Formula  Symmetry  Case  Theory  Remark  Result
TiAuAl  P6̄m2  (112̄0) surface, d_slab = 6.5 Å  rev-vdW-DF2  -  mean density of states in a window of roughly ±0.2 eV centred on EF 1.145 states/eV per atom
AuAg2  Immm  (100) surface, 10.0 Å film  DFT-HSE06  doubtful  mean density of states in a window of roughly ±0.2 eV centred on EF 0.193 states/eV per atom
SrIrZn₂  P6₃/mmc  (101̄0) surface, d_slab = 3.7 Å  DFT-r2SCAN  doubtful  mean density of states in a window of roughly ±0.2 eV centred on EF 0.298 states/eV per atom
W₂IrRh  P4/mmm  (110) surface, d_slab = 7.7 Å  DFT-HSE06  -  mean density of states in a window of roughly ±0.2 eV centred on EF 0.743 states/eV per atom
UNI  P4/nmm  freestanding sheet, 1 ML  DFT (LDA)  doubtful  mean density of states in a window of roughly ±0.2 eV centred on EF 1.903 states/eV per atom; spin polarisation near the Fermi level 99.88 %
PdNi  -  (001)-oriented slab, roughly 9 Å in thickness, a {311} face of the cubic parent, outermost palladium substituted with platinum  DFT (LDA)  -  mean density of states in a window of roughly ±0.2 eV centred on EF 1.647 states/eV per atom; spin polarisation near the Fermi level -52.72 %; largest local spin magnetic moment μ_spin 0.761 μ_B
Y₃NiCu₂Al₃  P6̄2m  (101̄0) surface, d_slab = 12.0 Å  DFT-r2SCAN  -  mean density of states in a window of roughly ±0.2 eV centred on EF 0.817 states/eV per atom
Ba2PtNi  R3m  -  DFT-r2SCAN  -  mean density of states in a window of roughly ±0.2 eV centred on EF 0.587 states/eV per atom; average Fermi velocity 2.920 10⁵ m/s; spin polarisation near the Fermi level -20.67 %; largest local spin magnetic moment μ_spin 0.359 μ_B
La₅As₄Bi  I4/mmm  (110) surface, d_slab = 12.4 Å  rev-vdW-DF2  -  mean density of states in a window of roughly ±0.2 eV centred on EF 0.100 states/eV per atom
Ba5Sr2  -  (11-20) film, about 10 Å thick ({110} on the underlying cubic axes), with La for the outermost Ba  DFT-r2SCAN  -  mean density of states in a window of roughly ±0.2 eV centred on EF 1.423 states/eV per atom
Fe₃Al₂  Fdd2  (100) surface, d_slab = 8.6 Å  DFT-r2SCAN  doubtful: the cells may differ in a second way, such as a distortion that only some of them made, so their differences needn't come from the stated change  mean density of states in a window of roughly ±0.2 eV centred on EF 0.546 states/eV per atom; spin polarisation near the Fermi level -40.55 %; largest local spin magnetic moment μ_spin 2.710 μ_B
IrAuSn₄  P4/mmm  (101) surface, d_slab = 15.0 Å  OFR2  -  mean density of states in a window of roughly ±0.2 eV centred on EF 0.413 states/eV per atom